First-principles data

MACE-MPA-0 (machine-learned potential) predicts that P substituting for O (5-fold site) in Ca5Ir3O12 [P-62m] (1 in 24) has a substitution energy of 5.19 eV.

PET-OMat-S (machine-learned potential) predicts that an I-for-Cl substitution (ICl) (site 2 of 3) in triclinic HgMnK2Cl6 [#2] (1/18 substitution) (remark: not the ground state) has a substitution energy of 0.81 eV.

r²SCAN gives a Pd-for-Rh substitution (PdRh) (site 2 of 2) in monoclinic RhSi2 [#12] (1/12 substitution) a substitution energy of 0.82 eV.

HSE gives a W-for-Sc substitution (WSc) in orthorhombic Zn4NiSc [#51] (1/4 substitution) a substitution energy of 3.22 eV.

HSE gives Ru substituting for In in InGaS3 [P61] (1 in 6) (remark: doubtful: it includes the strain energy of another functional's geometry) a substitution energy of 1.79 eV.

HSE gives an In-for-Sn substitution (InSn) (site 3 of 3) in monoclinic Sn3BaS4 [#6] (1/12 substitution) (remark: doubtful: it includes the strain energy of another functional's geometry) a substitution energy of 0.45 eV.

vdW-DF-cx gives P substituting for Ge in Cu2ZnGeTe4 [I-42m] (1 in 4) (remark: doubtful: it includes the strain energy of another functional's geometry) a substitution energy of 1.08 eV.

GGA-PBEsol gives Re substituting for W in WCrMn4 [F-43m] (1 in 4) a substitution energy of -0.25 eV.

SevenNet-l3i5 (machine-learned potential) gives a Cl-for-S substitution (ClS) (site 2 of 4) in triclinic MnSb2S4 [#2] (1/16 substitution) (remark: not the ground state; doubtful: it includes the strain energy of another functional's geometry) a substitution energy of -0.30 eV.

r2SCAN+SOC gives a Ga-for-B substitution (GaB) (9-fold site) in monoclinic Pd5Ba2B4 [#12] (1/12 substitution) (remark: doubtful: it includes the strain energy of another functional's geometry) a substitution energy of 0.80 eV.

PET-OMat-S (machine-learned potential) gives a Pd-for-Au substitution (PdAu) in rhombohedral Al3AuSc2 [#166] (1/8 substitution) a substitution energy of -0.56 eV.

r2SCAN+rVV10 gives a Se-for-O substitution (SeO) (site 2 of 4) in monoclinic Bi2SrO4 [#12] (1/16 substitution) a substitution energy of 2.25 eV.